{"formula": "Cs3Na2TaO5", "sg": "Cc, #9", "xc": "HSE06", "theoretical minimum direct energy gap [eV]": 3.81, "theoretical band gap in the presence of spin-orbit coupling [eV]": 3.81}
{"formula": "ThBeAlC2", "sg": "P3m1, #156", "xc": "vdW-DF-cx", "theoretical electronic band gap [eV]": 0.00}
{"formula": "CaScAl4", "sg": "R-3m, #166", "xc": "r²SCAN", "density [g/cm^3]": 2.74, "energy above the convex hull of competing phases [meV atom⁻¹]": 20, "cohesive energy [eV/atom]": 3.84, "DOS(EF) [per eV per atom]": 0.52}
{"formula": "KBC4N4", "sg": "I4_1/a, #88", "xc": "r2SCAN, of the electrons alone, at long wavelengths", "birefringence Δn": 0.000, "n": 1.509}